an isolated pair of neutral N and Ba atoms, lowest electronic state found, classical scattering by the repulsive part of the potential, by centre-of-mass energy; scalar-relativistic ωB97M-V (remark: not checked against measurements); momentum-transfer cross section (at 100 eV): 3.08 Å²; momentum-transfer cross section (at 300 eV): 1.83 Å²; momentum-transfer cross section (at 1000 eV): 0.874 Å²; momentum-transfer cross section (at 3000 eV): 0.393 Å²